Simulation summary

gaseous P(OEt), name: ethoxophosphorus
functional: PBE0-D3(BJ)//ωB97X-D3(BJ)
remark: the singlet is spin-contaminated, so the true gap is probably about twice this
relative electronic energy of the singlet (triplet = 0): 0.25 eV

gaseous MoH(CO)2⁺, triplet, cation of: dicarbonylhydridomolybdenum
functional: B2GP-PLYP-D3(BJ)//ωB97X-D3(BJ)
remark: the singlet is spin-contaminated, so the true gap is probably about twice this; a ground state's spin is unsure
relative electronic energy of the singlet (triplet = 0): 0.32 eV

gaseous MoF4(OH)⁻, triplet, anion of: tetrafluoro(hydroxo)molybdenum
functional: B2GP-PLYP-D3(BJ)//ωB97X-D3(BJ)
remark: the singlet is spin-contaminated, so the true gap is probably about twice this
relative electronic energy of the singlet (triplet = 0): 0.42 eV

gaseous NiH⁻, triplet, anion of: nickel monohydride
functional: PBE0-D3(BJ)//ωB97X-D3(BJ)
remark: the singlet is spin-contaminated, so the true gap is probably about twice this; a ground state's spin is unsure
relative electronic energy of the singlet (triplet = 0): 0.16 eV